DFT results

- K2Zn6O7 (space group P42/mnm, No. 136), -2.4% equibiaxial strain in (001): r2SCAN out-of-plane strain normal to (001) 2.574 %
- Hf4CrN5 (space group I4/m, No. 87), -1% equibiaxial strain in (001): PBEsol out-of-plane strain normal to (001) 0.345 %
- Sr2PbTi3O9 (space group P4/mmm, No. 123), +1% equibiaxial strain in (001): r2SCAN out-of-plane strain normal to (001) -0.656 %
- Sc2TaVO8 (space group I-4, No. 82), -2% equibiaxial strain in (001): r2SCAN out-of-plane strain normal to (001) 1.609 %
- CoSn2 (space group I4/mcm), -1.5% biaxial strain in the (001) plane: PBEsol out-of-plane strain normal to (001) 1.063 %
- MnRuPt3Ni3 (space group P4mm, No. 99), +3% equibiaxial strain in (001): PBE out-of-plane strain normal to (001) -3.781 %
- CuO (space group P42/mmc, No. 131), +0.8% equibiaxial strain in (001): r2SCAN out-of-plane strain normal to (001) -0.566 %
- alpha-cristobalite GeO2 (space group P41212), -1% biaxial strain in the (001) plane: PBE out-of-plane strain normal to (001) 0.530 %
- Sr2AlTaO6 (space group P4/mmm), +0.5% biaxial strain in the (001) plane: r2SCAN out-of-plane strain normal to (001) -0.353 %
- ordered Mn3Sn0.5Ge0.5C (space group P4/mmm, No. 123), -4.5% equibiaxial strain in (001): PBEsol out-of-plane strain normal to (001) 2.564 %
- LiLaW2O8 (space group I-4, No. 82), -3% equibiaxial strain in (001): PBEsol out-of-plane strain normal to (001) 2.381 %
- L10 AuCu (space group P4/mmm, No. 123), -0.5% equibiaxial strain in (001): PBEsol out-of-plane strain normal to (001) 0.734 %
- BaPbHf2O6 (space group P4/mmm), -2% biaxial strain in the (001) plane: LDA out-of-plane strain normal to (001) 1.063 %
- Cd3SeTe2 (space group I-4m2), -0.8% biaxial strain in the (001) plane: PBEsol out-of-plane strain normal to (001) 1.126 %
- Fe2Co2N (space group P4/mmm, No. 123), -0.8% equibiaxial strain in (001): PBE out-of-plane strain normal to (001) 0.522 %
- TiNbRu2 (space group P4/mmm, No. 123), -1% equibiaxial strain in (001): PBEsol out-of-plane strain normal to (001) 1.513 %
- Ti5CN4 (space group I4/m, No. 87), -0.8% equibiaxial strain in (001): r2SCAN out-of-plane strain normal to (001) 0.426 %
- CrNbF6 (space group I4/mmm, No. 139), +4.5% equibiaxial strain in (001): r2SCAN out-of-plane strain normal to (001) -1.854 %
- T-La2CuO4 (space group I4/mmm), +1% biaxial strain in the (001) plane: PBE out-of-plane strain normal to (001) -0.820 %
- Pb3S2Se (space group I4/mmm, No. 139), +2.4% equibiaxial strain in (001): PBE out-of-plane strain normal to (001) -0.580 %
- tetrataenite (NiFe), -0.75% equibiaxial strain in (001): PBEsol out-of-plane strain normal to (001) 0.760 %
- IrPtAl2 (space group P4/mmm, No. 123), +2% equibiaxial strain in (001): PBE out-of-plane strain normal to (001) -2.952 %
- YNi2Si2 (space group I4/mmm, No. 139), +0.75% equibiaxial strain in (001): PBEsol out-of-plane strain normal to (001) -0.656 %
- CaMgTa2N4 (space group I-4m2, No. 119), -1.5% equibiaxial strain in (001): PBE out-of-plane strain normal to (001) 0.652 %
- MgNiH2 (space group P4/mmm, No. 123), +1% equibiaxial strain in (001): PBEsol (remark: doubtful) out-of-plane strain normal to (001) -0.892 %
- HP3-SiS2, +1.5% equibiaxial strain in (001): LDA out-of-plane strain normal to (001) -1.775 %
- LaNbO4 (space group I41/a), +2% biaxial strain in the (001) plane: PBE out-of-plane strain normal to (001) -1.708 %
- WTiO4 (space group I-4m2, No. 119), -1.5% equibiaxial strain in (001): r2SCAN out-of-plane strain normal to (001) 0.621 %
- ordered Cd0.5Hg0.5Se (space group P-4m2, No. 115), -0.5% equibiaxial strain in (001): PBEsol out-of-plane strain normal to (001) 0.746 %
- Hf2Au (space group I4/mmm, No. 139), +4.5% equibiaxial strain in (001): PBE out-of-plane strain normal to (001) -5.896 %
- HfNi2Si2 (space group I4/mmm, No. 139), +1.2% equibiaxial strain in (001): PBE out-of-plane strain normal to (001) -1.268 %
- TiTa3Co8 (space group P-4m2, No. 115), -1% equibiaxial strain in (001): PBEsol out-of-plane strain normal to (001) 0.907 %